First-principles data

elementary step HI(ads) + O(ads) → OH(ads) + I(ads) on Mo/Si-terminated tetragonal MoSi2(110)
functional: harmonic transition-state theory on optB88-vdW//rev-vdW-DF2
remark: the same calculation in rev-vdW-DF2 missed its lab check on barriers
log10 of the site-normalized forward rate constant in s⁻¹ at unit coverages, 200 °C: 12.6
log10 of the site-normalized forward rate constant in s⁻¹ at unit coverages, 300 °C: 12.5
log10 of the site-normalized forward rate constant in s⁻¹ at unit coverages, 400 °C: 12.4
log10 of the backward rate constant in site⁻¹ s⁻¹ at 300 °C and unit coverages: 7.0

amorphous In-Ga-Zn-O (In:Ga:Zn = 3:2:1), 11 O atoms (those within 4 Å of the defect) at interstitial H (charge -1; as H on metal; nearest metals Ga at 1.7 Å, In at 2.1 Å, In at 2.1 Å, In at 2.9 Å and Ga at 3.2 Å)
functional: DFT (r2SCAN)
remark: not checked against measurements; a learned potential made the glass; usually not the lowest form at this charge; without the cell's charged background, about 0.2 eV higher per unit of positive charge
mean initial-state chemical shift in O 1s binding energy with respect to the same sites in the defect-free host: -0.10 eV

(benzene)(1,3-cyclohexadiene)ruthenium adsorbed on bare RuAl(110), coverage 1.00 per nm², intact
functional: r²SCAN+rVV10
remark: partly dissociated, with a bond stretched by over 18%; at best metastable, as a reacted form is lower in r2SCAN+rVV10
largest C-H bond length change upon adsorption: 0.016 angstrom

CH3CH* → CH3C* + H* on η2-CuAl(001) (Al/Cu-terminated, axis convention b < c < a)
functional: harmonic transition-state theory on r²SCAN+rVV10//rev-vdW-DF2
remark: the same calculation in rev-vdW-DF2 missed its lab check on barriers
log10 of the rate constant of the forward reaction in s⁻¹ at 200 °C: -1.7
log10 of the rate constant of the forward reaction in s⁻¹ at 300 °C: 1.0
log10 of the rate constant of the forward reaction in s⁻¹ at 400 °C: 2.8
log10 of the backward rate constant in site⁻¹ s⁻¹ at 300 °C and unit coverages: 3.5

amorphous InGaZnO4 of low density (5.53 g/cm³), hydroxyl's H at interstitial H (charge +1)
functional: LAK on r²SCAN geometries
remark: such values missed their lab check, which had only other elements; a learned potential made the glass; some sites aren't minima in HSE06; some sites include a lasting rearrangement of the glass
absolute ²H quadrupole coupling constant C_Q, averaged over 37 sites: 0.252 MHz
²H quadrupole coupling e²qQ/h (C_Q), smallest magnitude among 37 sites: 0.121 MHz
²H nuclear quadrupole coupling constant C_Q (absolute value, maximum over 37 sites): 0.309 MHz
site-to-site variation in the absolute ²H quadrupole coupling constant C_Q (1σ, 37 sites): 0.048 MHz
avg. absolute ²H QCC (C_Q, 7 sites, attached O bonded to 1 Ga + 2 Zn): 0.259 MHz
mean magnitude of the nuclear quadrupole coupling constant C_Q of ²H over the 6 sites whose O is bonded to 2 In: 0.270 MHz

cleavage of the Si–Si bond in the Si cluster model SiH2(SiH3)-SiH3 by aqueous HF2⁻, 2 further explicit waters, etchant at 1 mol/L, associative path
functional: LC-ωPBE-D3(BJ)/SMD//B3LYP-D4
remark: this method missed its lab check; in ωB97M-V/SMD it lies below a neighboring minimum, so is no barrier from that side
G(TS2) − G(separated reactants) for the Si–Si bond-breaking step at 25 °C: 108.4 kJ mol⁻¹

pristine p(2×2)-reconstructed Ge(100) with buckled dimers, F atom (in F4W; bonded to W; F-W 1.93 Å; one of 2 alike) of the adsorbed product of the step WF5* → WF4* + F* (earlier: WF6 dissociates at its bond to F), coverage 0.78 per nm²
functional: PBEsol ΔSCF on r²SCAN+rVV10 geometries
remark: its lab check passed, but had no case like this; the product may have lower forms; less sure, as electrons probably drifted into a level that the hole pulls down
F 1s binding energy (referenced to the vacuum level of the adsorbate-free surface, calibrated to one measured line): 688.65 eV

cubic Y2O3 (Ia-3), interstitial O, charge +2, C1 symmetry, atom: the defect's O, with 2 O and 3 Y as neighbours
functional: DFT (r2SCAN)
highest local vibrational mode (LVM) frequency with only this atom allowed to move: 678 cm^-1
Einstein-oscillator wavenumber ν̃_E for one atom vibrating along its second-stiffest axis in an otherwise rigid lattice: 491 cm^-1
ν̃_E (softest axis, all other atoms fixed): 239 cm^-1

bare Ta(110) surface, ordered monolayer of the phosphonic acid C7H9O3P (R-PO(OH)2 → RPO3H* + ½ H2, R = benzyl), 3.72 molecules per nm², 2 per cell
functional: r²SCAN+rVV10 on rev-vdW-DF2 geometries
remark: this kind of calculation missed its lab check; such changes were mostly too negative
coating-induced work function change: -2.39 eV

reaction Ir(hfac)(CO)2(g) + 1/2 SiH(CH3)3(g) → Ir(s) + 1/2 Si(CH3)3(OC(CF3)(CHC(CF3)(O)))(g) + 1/2 Hhfac(g) + 2 CO(g), Hhfac: hexafluoroacetylacetone (enol), hfac: hexafluoroacetylacetonate
functional: r²SCAN+rVV10//rev-vdW-DF2
remark: this method missed its lab check, putting depositions too far uphill
ZPE-uncorrected reaction energy (electronic energies only): 0.89 eV
reaction free energy at 200 °C with each gas at 1 bar: -0.30 eV
reaction free energy at 300 °C with each gas at 1 bar: -0.54 eV
reaction free energy at 400 °C with each gas at 1 bar: -0.77 eV

amorphous HfOF2, reaction Hf* + F* + H2(g) → HfH* + HF(g) at a top Hf atom (originally bonded to 6 F), 1.39 nm² cell
functional: ωB97M-V//r²SCAN+rVV10
remark: not checked against measurements; one site of one small amorphous model
reaction energy for uptake of the ligand: 2.16 eV

an NbOI2-type monolayer of NbOI2, at +1% biaxial strain, relaxed from a polar start
functional: r²SCAN+rVV10
remark: this method missed its lab check
metal off-center displacement along the metal–oxygen chain axis: 0.148 angstrom

amorphous In-Ga-Zn-O (In:Ga:Zn = 1:4:1), O atom (bonded to 1 In and 2 Ga; 2.63 Å from the defect) at interstitial H (charge -1; as H on metal; nearest metals In at 1.9 Å, In at 2.1 Å, Ga at 2.8 Å, In at 3.0 Å and Ga at 3.0 Å)
functional: DFT (r2SCAN)
remark: not checked against measurements; a learned potential made the glass; usually not the lowest form at this charge; without the cell's charged background, about 0.2 eV higher per unit of positive charge; with the core hole its sign may differ
initial-state ΔBE(O 1s) vs. the O mean in the defect-free film: 0.04 eV
initial-state O 1s core-level shift (CLS) from the same atom's binding energy in the pristine structure: -0.21 eV

amorphous In-Ga-Zn-O (In:Ga:Zn = 1:3:6), H atom (neighbours Zn at 1.62 Å (which has 3 O), Zn at 1.92 Å (4 O); nearest O at 2.50 and 2.64 Å) at an O vacancy with one H 2.4 Å away (charge 0; as H on metal; the missing O was bonded to 1 Ga and 2 Zn; the metals nearest to the vacant site are Zn at 1.6 Å, Ga at 1.8 Å, Ga at 2.7 Å, Zn at 2.9 Å and Zn at 3.4 Å)
functional: LAK on r²SCAN geometries
remark: a learned potential made the glass; this form is never the stable one in HSE06
s contribution to the local spin moment in the PAW sphere: 0.009 electrons

amorphous In-Zn-O with In:Zn = 1:2, O atom (bonded to 1 In and 3 Zn; 2.73 Å from the defect) at interstitial H (charge -1; as H on metal; nearest metals Zn at 1.9 Å, In at 1.9 Å, Zn at 1.9 Å, Zn at 3.2 Å and Zn at 3.2 Å)
functional: HSE06 on r²SCAN geometries
remark: such values missed their lab check; a learned potential made the glass; usually not the lowest form at this charge; includes a lasting rearrangement of the glass
nuclear quadrupole coupling constant C_Q of ¹⁷O: 3.99 MHz

Ba,W-codoped polar orthorhombic ZrO2 (Pca2₁) with 6.25% Ba and 6.25% W on the cation sites, stress-free, one quasi-random Zr28Ba2W2O64 cell, uniform polarization reversal with oxygen crossing the cation planes, through Pbcm
functional: DFT-PBEsol
remark: the same calculation in r2SCAN+rVV10 missed its lab check; real films switch at far lower fields
intrinsic coercive field from the maximum slope of the switching path, forward: 13.4 MV/cm
theoretical intrinsic coercivity from the steepest slope of the polarization-reversal path, backward: 10.9 MV/cm

Cu self-diffusion along the coincidence interface of Cu(111) with O-terminated α-Al2O3(0001), matched at 13:4 surface cells, rotated by 13.9°, Al2O3 strained by -4.2% and -4.2%
functional: DFT (r2SCAN)
remark: this method missed its lab check; an idealized interface; may depend on the cell's width; not relaxed in its magnetic state
Q along [-101] (formation + migration): 1.14 eV
Q along [1-21] (formation + migration): 1.14 eV
activation energy difference relative to bulk diffusion, along the easiest direction: -0.82 eV

amorphous In-Ga-Zn-O (In:Ga:Zn = 2:1:1), O atom (neighbours Zn at 1.85 Å (which has 4 O), Zn at 1.97 Å (4 O), In at 2.19 Å (5 O), Zn at 2.28 Å (5 O); 2.81 Å from the defect) at an O vacancy with one H 2.2 Å away (charge -1; as H on metal; the missing O was bonded to 1 In and 2 Ga; the metals nearest to the vacant site are Ga at 1.0 Å, Ga at 1.8 Å, In at 2.7 Å, In at 3.0 Å and Zn at 3.4 Å)
functional: DFT (r2SCAN)
remark: not checked against measurements; a learned potential made the glass; metals trap two of the electrons, and in HSE06 such forms are almost never as stable as charge +1; without the cell's charged background, about 0.2 eV higher per unit of positive charge; with the core hole its sign may differ
initial-state ΔBE(O 1s) vs. the O mean in the defect-free film: -0.13 eV
initial-state O 1s core-level shift (CLS) from the same atom's binding energy in the pristine structure: -0.80 eV

the reaction AlH(CH3)2* → AlH(CH3)* + CH3* on Al/Rh-terminated RhAl(110) precovered with 11.9 F per nm², 1.01 nm² cell
functional: harmonic transition-state theory on optB88-vdW//rev-vdW-DF2
remark: the same calculation in rev-vdW-DF2 missed its lab check on clean surfaces' barriers; the surface itself rearranges; an adsorbed state may be short-lived; it may split as it lands; the layer has a lower arrangement that the search missed; may include a further rebuilding of the surface; may be too fast, as any rise to the separated fragments isn't counted
log10 of the rate constant of the forward reaction in s⁻¹ at 200 °C: 10.9
log10 of the rate constant of the forward reaction in s⁻¹ at 300 °C: 11.3
log10 of the rate constant of the forward reaction in s⁻¹ at 400 °C: 11.5

α-quartz (SiO2) (0001) with 9.7 geminal silanols per nm² and 5.6 per nm² of added HCl, one impact of a neutral 25 eV Ar atom, incident along the normal, on a line that passes 1.41 Å from Cl 2.6 Å above the top and 1.92 Å from H 2.7 Å above the top, slab at 0 K, depths below the host's highest atom, negative above it
functional: r²SCAN molecular dynamics
remark: the total energy wasn't well conserved; one trajectory, not a mean
projectile kinetic energy at 34 fs: 16.23 eV
projectile kinetic energy at 41.3 fs: 16.19 eV
projectile kinetic energy at 86.8 fs: 4.76 eV
projectile kinetic energy at 234.8 fs: 0.96 eV
projectile kinetic energy at 341.4 fs: 1.15 eV
projectile kinetic energy at 467.9 fs: 1.27 eV

hafnium zirconium oxide HfZrO4 (Pc, #7), substitutional nitrogen on the oxygen site adjacent to substitutional silicon on the hafnium site, polar orthorhombic phase, Hf and Zr in alternate (001) planes, charge +3, on the O site with 2 Hf at 2.04 to 2.13 Å and 1 Zr at 2.17 Å, atom: N with 2 O at 1.46 to 1.47 Å and 1 Si at 1.81 Å, part of the defect
functional: r²SCAN ΔSCF
remark: such values missed their lab check
ΔE_B(N 1s) relative to N_O (q = -1): 6.28 eV
N 1s initial-state CLS vs. N_O (q = -1): 5.56 eV
final-state relaxation contribution to the N 1s BE shift (reference: N on the O sublattice at charge -1): 0.72 eV

ligand-transfer intermediate in the gas-phase reaction InF3 + SiH2I2 → InF2I + SiH2FI, singlet, with both the old and the new bonds, off the path
functional: ωB97X-D3(BJ)
In–F separation for the bond that undergoes scission in the reaction: 2.11 angstrom
In–F Mayer BO (bond cleaved in the reaction): 0.38
Si–I separation for the bond that undergoes scission in the reaction: 2.60 angstrom
Si–I Mayer BO (bond cleaved in the reaction): 0.79
separation of the indium and iodine atoms between which the reaction forms a bond: 2.69 angstrom
bond order (Mayer) of the In–I bond formed on going from reactants to products: 0.67

tetragonal rutile SnO2, interstitial iron, in the lowest form on its migration path
functional: DFT-PBEsol
remark: not checked against measurements
relaxation volume for q = +3, E_F at the VBM: 10.4 Å^3
relaxation volume at charge +3, Fermi level at the bottom of the conduction band: 36.2 Å^3

Ni(CH2CHCH2)2/NiAl(100) (Al-terminated)
functional: detailed balance with unit sticking on rev-vdW-DF2
remark: this method missed its lab check on binding energies
log10 k_des (s⁻¹) at 200 °C: -20.7
log10 k_des (s⁻¹) at 300 °C: -13.8
log10 k_des (s⁻¹) at 400 °C: -9.0